crystal, space group, case, measured, functional, remark, result
Si4C3Ge, Cm, +2% uniaxial strain along [001], -, PET-OMAD-S (machine-learned potential), -, energy difference ΔE with respect to the unstrained lattice 4.480 meV/atom; stress along the uniaxial loading direction (positive for tension) 5.625 GPa
ferroelectric LiTaO3, R3c, -0.5% uniaxial strain along [11-20], -, CHGNet 0.3.0 (machine-learned potential), -, energy difference ΔE with respect to the unstrained lattice 0.130 meV/atom; stress along the uniaxial loading direction (positive for tension) -0.754 GPa
rutile magnesium fluoride, -, under 10 GPa, MgF2 (P42/mnm) at ambient pressure: band gap = 12.0 eV, HSE06@PBE, -, computed minimum direct energy gap 9.989 eV
Hg-1223 (HgBa2Ca2Cu3O8), -, -, -, r2SCAN, doubtful, density of states within about 0.4 eV of the Fermi energy 0.145 states/eV per atom